Computed values

Crystal & Space group & Case & Theory & Remark & ω$_{max}$(Γ) [1/cm] \\
\hline
Ag2Cu3Al3 & R32 & - & PET-OMAD-S (machine-learned potential) & without LO-TO splitting & 357 \\
NiCoBaP$_2$ & I$\bar{4}$m2 & - & SevenNet-l3i5 (machine-learned potential) & without LO-TO splitting & 336 \\
La2NbAsO8 & I-4m2 & +1% biaxial strain in the (100) plane & r2SCAN & without LO-TO splitting & 874 \\
Ir$_2$SrB$_2$N & I4/mmm & at a pressure of 5 GPa & r2SCAN & without LO-TO splitting & 1189 \\